Simulation summary

the TS of the ligand exchange MoO2I2(g) + BCl3(g) → MoO2ClI(g) + BCl2I(g) (step 1 of 2 on the singlet surface) was studied in ωB97X-D3(BJ), where its boron–iodine distance for the bond that the reaction forms equals 2.50 Å and its MBO(B–I) for the bond formed during the reaction equals 0.53.